Calculated properties

An O atom (bonded to 3 In; 2.64 Å from the defect) at an O vacancy holding one H (charge -1; as H on metal; the missing O was bonded to 3 In and 1 Ga; nearest metals In at 1.9 Å, Ga at 2.1 Å, In at 2.1 Å, In at 2.6 Å and In at 3.3 Å) in amorphous In-Ga oxide (In:Ga = 2:1) was studied in r2SCAN meta-GGA (remark: such values missed their lab check; a learned potential made the glass; the structure isn't a minimum in HSE06; it may ionize in a larger cell; metals trap two of the electrons, and in HSE06 such forms are almost never as stable as charge +1), where its oxygen-17 quadrupolar coupling C_Q equals 4.30 MHz and its η (EFG) equals 0.43. Within LAK on r²SCAN geometries, an O atom (bonded to 1 In and 2 Ga at 1.87 to 2.06 Å) in amorphous In-Ga-O with In:Ga = 1:1 (defect-free, melt-quenched sample 6) (remark: such values missed their lab check; a learned potential made the glass) is found to have an oxygen-17 quadrupolar coupling C_Q of 3.59 MHz. An O atom (bonded to 1 In, 1 Ga and 2 Zn at 1.86 to 2.43 Å) in In-Ga-Zn oxide (amorphous, 1:1:2 metal atomic ratio) (defect-free, melt-quenched sample 8) was studied in r²SCAN with semicore states (remark: such values missed their lab check; a learned potential made the glass), where its oxygen-17 quadrupolar coupling C_Q equals 2.97 MHz. An O atom (bonded to 1 Ga and 3 Zn; 2.70 Å from the defect) at an O vacancy holding one H (charge +1; as H on metal; the missing O was bonded to 1 Ga and 3 Zn; nearest metals Ga at 1.7 Å, Zn at 2.0 Å, Zn at 2.1 Å, Zn at 2.6 Å and Zn at 3.4 Å) in In-Ga-Zn oxide (amorphous, 1:3:6 metal atomic ratio) was studied in r2SCAN meta-GGA (remark: such values missed their lab check; a learned potential made the glass; the sign means little, as η is near 1), where its oxygen-17 quadrupolar coupling C_Q equals -2.29 MHz and its η (EFG) equals 0.99.